Simulation summary

1. the reaction AlCl2F* → AlCl2* + F* on Al-terminated NiAl(100): harmonic transition-state theory on RPBE//rev-vdW-DF2 log10(k_f/s⁻¹) at 200 °C 8.8, log10(k_f/s⁻¹) at 300 °C 9.6, log10(k_f/s⁻¹) at 400 °C 10.1, log10 of the backward rate constant in site⁻¹ s⁻¹ at 300 °C and unit coverages 8.9, log10 of the reaction probability per gas-surface collision at 300 °C 0.0
2. Al3Ni2 [P-3m1, no. 164], vacancy-mediated migration of Pt, substituting for Ni, as a complex with a vacant Ni site: optB86b-vdW on r2SCAN geometries (remark: not checked against measurements) impurity–vacancy binding energy (positive if attractive) 0.09 eV
3. reaction 6 Al(C2H5)3(g) + 1/2 [ScI3]2(g) → Al3Sc(s) + 3 Al(C2H5)2I(g) + 6 C2H4(g) + 6 C2H6(g): optB88-vdW//rev-vdW-DF2 (remark: this method missed its lab check, putting depositions too far uphill) E_elec(products) − E_elec(reactants) 1.06 eV, reaction Gibbs energy at 200 °C with all gaseous species at partial pressures of 1 bar -4.12 eV, reaction Gibbs energy at 300 °C with all gaseous species at partial pressures of 1 bar -5.14 eV, reaction Gibbs energy at 400 °C with all gaseous species at partial pressures of 1 bar -6.12 eV
4. amorphous Ga-Zn oxide (Ga:Zn = 1:1), Ga atom (bonded to 4 O at 1.83 to 1.90 Å), defect-free, quenched sample 5: LAK on r2SCAN geometries (remark: such values missed their lab check; a learned potential made the glass) ⁷¹Ga QCC (C_Q) -7.9 MHz